formula & space group & method & calculated band gap E$_{g}$ [eV] \\
\hline
Ru$_{7}$Fe & Fm-3m, cubic & PBEsol & 0.00 \\
WMoRb$_{2}$Cl$_{12}$ & R-3m, rhombohedral & TM & 0.00 \\